{"formula": "β-silicon nitride", "case": "substitutional germanium on the nitrogen site (Ge_N), charge +2, spin 1/2, on the N site with 3 Si at a mean 1.73 Å, about C1 symmetry, nucleus: N with 3 Si at 1.70 to 1.75 Å, 2.83 Å from the atom with the most spin", "xc": "PBEsol on HSE06 geometries", "remark": "this charge is never the stable one", "¹⁴N isotropic hyperfine coupling constant [MHz]": 11.9, "axial part b of the ¹⁴N hyperfine interaction (A∥ = a_iso + 2b) [MHz]": 5.16, "¹⁴N quadrupole coupling constant e²qQ/h [MHz]": -1.66, "site spin magnetisation (Voronoi-cell integration) [electrons]": 0.097}